SOGGA11 gives HgPb2I2Cl2 (Cm, No. 8) (remark: doubtful: it includes the strain energy of another functional's geometry) a mixing energy relative to HgPb2Cl4 and HgPb2I4 in the C2/m structure of 47.59 meV/atom.